Calculated properties

Formula; Theory; Result
Cu on Cu(100) at +2% strain, at 270 K and 0.001 ML/s; VASP (PBE); "downward interlayer diffusion barrier 0.671 eV; log₁₀ of the island number density in cm⁻² 12.78; uncoated seed fraction at a nominal thickness of 1 ML 29.1 %; fraction exchanged into the seed 0.0 %"
Ag grown on +2%-strained Pd(100) at 400 K and a deposition rate of 12 ML/s; DFT-PBE; downward interlayer diffusion barrier 0.493 eV
Au overlayer formed on Pd(100) at T = 365 K and F = 0.1 ML s⁻¹; VASP (PBE); "downward interlayer diffusion barrier 0.497 eV; log₁₀ of the island number density in cm⁻² 12.40; uncoated seed fraction at a nominal thickness of 1 ML 1.62 %; fraction exchanged into the seed 0.0 %"